First-principles data

| Formula | Space group | System | Theory | Result |
|---|---|---|---|---|
| Sn3AlBa4 | Pmm2 | +3.6% isotropic strain within the (001) plane | RPBE | calculated band-gap energy 0.0 eV |
| FeMnNi | Fmm2 | +2% uniaxial strain along [100] | MEAM (force field) | cell volume per atom 12 Å³/atom |